Calculated properties

Formula & Space group & System & Functional & Volume [Å³/atom] \\
\hline
Mo₂CoPt & I4/mmm & - & PET-OMat-S (machine-learned potential) & 14.2 \\
Hg₃ZnS₂Te₂ & P3m1 & - & SCAN & 28.4 \\
ordered Mg₀.₅Hg₀.₅S & I4̄2d & - & HSE06 hybrid DFT & 24.2 \\
K₂InGaS₄ & P1 & 2 + 2 superlattice & PET-OMat-S (machine-learned potential) & 33.9 \\
Fe₃Al & Pm3̄n & - & optPBE-vdW & 12.1 \\
Hf₂Pd₂Ni₂ZnGa & P4̄m2 & 2 + 2 superlattice & r2SCAN meta-GGA & 14.9 \\
BaSrIn₂Sn₂H₂ & Pc & 2 + 2 superlattice & HSE06 hybrid DFT & 25.8 \\
Ru₃As₂ & P3̄m1 & - & PET-OMAD-S (machine-learned potential) & 15.0 \\